Calculated properties

Calculations on monoclinic Cs2PbCd2Te4 (C2/m) with r2SCAN+rVV10 yield a hole effective mass along the b axis of 0.47 m₀, an effective hole mass along the crystallographic c axis of 1.1 m₀ and a mh* (⊥ bc plane) of 20 m₀.

With r2SCAN+rVV10, we obtain for rhombohedral CsLaZn2Br8 (R-3) an effective mass of holes in the a–b plane of 4.1 m₀.

Calculations on orthorhombic Li3AgSe2 (Ibam) with r2SCAN meta-GGA yield an effective hole mass along the crystallographic c axis of 0.48 m₀, a hole effective mass along [100] of 0.93 m₀ and a hole effective mass along the b axis of 0.97 m₀.

Calculations on Na3PaO4 (Cmmm) with r2SCAN meta-GGA yield a hole effective mass along the b axis of 1.5 m₀, an effective hole mass along the crystallographic c axis of 4.4 m₀ and a hole effective mass along [100] of 5.1 m₀.

Calculations on triclinic C18H24N4O8S2 (P-1) with r2SCAN+rVV10 yield a hole effective mass at 5 degrees from the crystallographic a direction of 12 m₀ and a hole effective mass at 13° from the b axis of 27 m₀.

With r2SCAN+rVV10, we obtain for triclinic C14H22O8P2S2 (P-1) a hole effective mass along [100] of 1.4 m₀ and a hole effective mass at 15° from the b axis of 17 m₀.

With r2SCAN meta-GGA, we obtain for triclinic Na2PdCr2O8 (P-1) a hole effective mass along [100] of 1.7 m₀, a hole mass 16° off the (010) normal of 16 m₀ and a hole eff. mass (16° from c) of 24 m₀.

Calculations on Na2BeGeTe4 (I-4) with r2SCAN+rVV10 yield an effective mass of holes in the a–b plane of 0.79 m₀ and an effective hole mass along the crystallographic c axis of 0.32 m₀.